r2SCAN+U predicts that triclinic TiCl3 in P-1 has a computed band gap of 1.77 eV.
DFT-r2SCAN predicts that L21 TmAg2In has a formation energy of -0.40 eV/atom.
DFT-r2SCAN gives rhombohedral KNaAu3In in R3m a volume of 22.9 Å³/atom.
DFT-r2SCAN predicts that orthorhombic Ba3In2P4 in Pnnm has a density of 4.59 g/cm³, an energy above competing phases of 9 meV/atom and a cohesive energy of 3.73 eV/atom.
DFT-r2SCAN predicts that tetragonal Sr2Os3Si3 in P4/nmm has a volume of 20.8 Å³/atom.
r2SCAN+U predicts that rhombohedral CsNi4F12 in R3 has a largest atomic moment of 1.65 μB, a magnetisation of 0.23 T and a lead of parallel spins over the best other order of 13 meV per magnetic atom.
r2SCAN+rVV10 gives tetragonal HgZnGeSe4 in I-4 a shear modulus of 19 GPa and a Young's modulus of 51 GPa.
r2SCAN+U predicts that orthorhombic Na2CrO3 in Fddd has a lead of parallel spins over the best other order of -9.3 meV per magnetic atom.